First-principles data

| Compound | Symmetry | Case | Method | Remark | Result |
|---|---|---|---|---|---|
| V2Mo2O11 | R-3m | - | GW (G0W0@r²SCAN) | - | computed band gap 1.41 eV |
| CrTiIrO$_{6}$ | P4$_{2}$nm, tetragonal | - | r²SCAN+U | - | EFG tensor eigenvalue V$_{zz}$ for Ir 22.8 ×10²¹ V/m²; electric field gradient asymmetry η at the iridium nucleus 0.02; absolute value of the nuclear quadrupole coupling constant of iridium 451 MHz; highest-frequency Ir NQR line 225 MHz |
| Rh2(SO4)3 | R-3 | at 600 K | r2SCAN meta-GGA | - | κ$_{L}$ 1.6 W/(m·K); lattice thermal conductivity without isotope scattering 1.6 W/(m·K); polycrystalline lattice thermal conductivity (100 nm grain size) 1.5 W/(m·K); lattice thermal diffusivity α$_{L}$ 0.56 mm²/s; heat-capacity-weighted mean anharmonic linewidth relative to frequency (%) 4.3 |
| ScAu4 | I4/m | - | r2SCAN meta-GGA | - | EFG tensor eigenvalue V$_{zz}$ for Au -7.64 ×10²¹ V/m²; electric field gradient asymmetry η at the gold nucleus 0.51 |
| Cu$_{2}$TiS$_{3}$ | C2/m, monoclinic | conduction-band electrons | r²SCAN+SOC | The undoped crystal's own electrons and holes change the coefficient by 10 μV/K or more up to 10¹⁹ per cm³ at 600 K and up to 10²⁰ at 900 K, and the second set's often at heavier doping and lower temperature too. Those values, of which some even have their sign reversed, hang on the gap, and on giving electrons and holes the same relaxation time. r2SCAN usually makes a gap too narrow | S at carrier concentration 1e+18 cm⁻³ and T = 900 K 16 μV K⁻¹; S at carrier concentration 1e+19 cm⁻³ and T = 900 K -21 μV K⁻¹ |
| La$_{2}$CoCu | P2$_{1}$/m, monoclinic | - | r2SCAN meta-GGA | - | Weiss temperature -35 K |
| La$_{2}$MnIr$_{2}$ | Immm, orthorhombic | 193Ir Mössbauer resonance | r2SCAN meta-GGA | - | quadrupolar splitting for Ir 5.12 mm/s; EFG tensor eigenvalue V$_{zz}$ for Ir 28.8 ×10²¹ V/m²; electric field gradient asymmetry η at the iridium nucleus 1 |
| Ti6MnAs2 | P-62m | - | r²SCAN+SOC | - | Mn orbital magnetic moment (spin quantization axis along c) 0.006 Bohr magnetons; Mn orbital magnetic moment (spin quantization axis along a) 0.002 Bohr magnetons |